DFT results

| Formula | Symmetry | Case | Functional | Result |
|---|---|---|---|---|
| rhombohedral V3WNi3Si5 | #160 | - | r²SCAN | magnetization M 0.2 Bohr magnetons per atom |
| hexagonal HfZr5C6 | #191 | - | SevenNet-0 (machine-learned potential) | Voigt–Reuss–Hill shear modulus 95.62 GPa; VRH Young's modulus 252.1 GPa; νH 0.318; longitudinal acoustic velocity (polycrystalline average) 6.950 km/s; S-wave velocity of the polycrystalline material 3.589 km/s; Debye characteristic temperature from elastic data 506.6 K |
| tetragonal Rb2SnH5F | #107 | - | DD-r²SCANH | calculated bandgap 4.5 eV |
| rhombohedral Ge2SiC | #166 | at 2 GPa | r²SCAN+rVV10 | volume strain εV -2.065 % |